First-principles data

When one HF molecule in amorphous phase of SiO2 (passing through a ring of 10 Si and 10 O at one periodic cell's bottleneck, centred 2.52 Å from the nearest atom of the undisturbed structure, closest contact 2.42 Å between H of the gas and O of the glass) is calculated with rev-vdW-DF2 on r²SCAN+rVV10 geometries (remark: not checked against measurements; a learned potential made the glass; a lower path may be missing), the energy barrier for permeation from the gas phase to the highest saddle point on the most favourable path through the glass is -0.23 eV and the activation energy for diffusion, from the most stable site to the top of the easiest path through the glass is 0.18 eV.